crystal & symmetry & case & functional & result & experiment \\
\hline
IrRhCoCu & P3m1 & all spins aligned parallel & DFT (PBEsol) & lattice parameter a 2.646 Å; cell parameter along the c axis 8.352 Å; mass per unit volume 13.69 g/cm³; ⟨d$_{NN}$⟩ 2.556 Å & - \\
α-Fe$_{2}$O$_{3}$ & R$\bar{3}$c & - & DFT-LDA & N(E) within ~0.2 eV of E$_{F}$ 1.304 states/eV per atom; spin polarization near the Fermi level -26.74 %; largest local magnetic moment (spin contribution) 2.855 Bohr magnetons & ordered moment = 5 μB (α, corundum, for Fe, approximate, neutron diffraction) \\